harmonic transition-state theory on r²SCAN+rVV10//rev-vdW-DF2 gives the decomposition of adsorbed cyclo[CH2CH2CH2CH2CH2] into the adsorbates cyclo[CH2CH2CH2CH2CH] and H on ScSi(010) terminated by Sc and Si (unit cell with c < a < b) (remark: the same calculation in rev-vdW-DF2 missed its lab check on barriers) a log10(k_f/s⁻¹) at 200 °C of 2.8, a log10(k_f/s⁻¹) at 300 °C of 4.6, a log10(k_f/s⁻¹) at 400 °C of 5.8, a log10 of the backward rate constant in site⁻¹ s⁻¹ at 300 °C and unit coverages of 2.6 and a log₁₀ of the surface reaction probability per collision from the gas phase at 300 °C of -7.3.